Calculated properties

Q: What does Boltzmann equation in PET-MAD, on a structure that the potential relaxed and DFT didn't give for TlPb3Cu2GaSiO8 (P-1) (temperature: 300)?
A: The coherence (tunnelling) conductivity normalised to total κL at 300 K (BTE, MLIP force constants) is 43.95 %, the fractional four-phonon scattering rate Γ4/Γ_tot of heat-carrying phonons at 300 K from the Boltzmann transport equation (BTE) using an ML interatomic potential is 20.3 %, the phonon mean-free-path at a normalised accumulated thermal conductivity of 0.5 at 300 K (Peierls–Boltzmann equation, ML interatomic potential) is 7.2 nm, the a-axis lattice thermal conductivity at 300 K (BTE, machine-learned potential) is 0.57 W/m·K, the lattice thermal conductivity κb at 300 K from BTE calculations with an ML potential is 0.53 W/m·K and the c-axis κ_lat at 300 K from Boltzmann transport with a machine-learned force field is 0.40 W/m·K.

Q: What does Boltzmann equation in PET-OMat, on a structure that the potential relaxed and DFT didn't give for bismuth nickel oxide (P2₁/c) (temperature: 300)?
A: The coherence (tunnelling) conductivity normalised to total κL at 300 K (BTE, MLIP force constants) is 60.73 %, the fractional four-phonon scattering rate Γ4/Γ_tot of heat-carrying phonons at 300 K from the Boltzmann transport equation (BTE) using an ML interatomic potential is 17.4 %, the phonon mean-free-path at a normalised accumulated thermal conductivity of 0.5 at 300 K (Peierls–Boltzmann equation, ML interatomic potential) is 5.0 nm, the a-axis lattice thermal conductivity at 300 K (BTE, machine-learned potential) is 0.75 W/m·K, the lattice thermal conductivity κb at 300 K from BTE calculations with an ML potential is 0.80 W/m·K and the c-axis κ_lat at 300 K from Boltzmann transport with a machine-learned force field is 0.74 W/m·K.